DFT results

Nb₄GaC₂P in P-6m2, at a pressure of 3 GPa
functional: GGA-PBEsol
atomic volume: 13.6 Å³ per atom

Ga₄SnSb₂Te in Fmm2, biaxial ε∥ = +1.6%, (001) plane
functional: HSE06 hybrid DFT
calculated band gap: 0.17 eV

SrCaSn2O6 in P4/mmm
functional: SCAN
optical transition energy (median): 9.262 eV

Nb₂Ti₃Mo₄ in P-3m1
functional: MACE-MPA-0 (machine-learned potential)
bulk elastic modulus: 181 GPa

Ti4MoPt3 in P4/mmm
functional: PET-OMat-S (machine-learned potential)
atomic volume: 15.9 Å³ per atom

AgZnNbO₄ in I-4, biaxial ε∥ = -1.5%, (001) plane
functional: SG4
atomic volume: 16.1 Å³ per atom

SrCaCoMoO₆ in I-4
functional: r2SCAN meta-GGA
cell parameter a: 5.412 Å
c-axis lattice parameter: 8.092 Å
density: 5.304 g/cc
mean distance to the closest neighbouring atom: 2.047 Å

MnTiF₆ in Fm-3m, biaxial ε∥ = -1.5%, (111) plane
functional: PBEsol+DMFT
maximum dynamically screened moment of a d shell in the paramagnetic state: 4.890 μ_B
largest instantaneous d-shell magnetic moment: 4.901 μ_B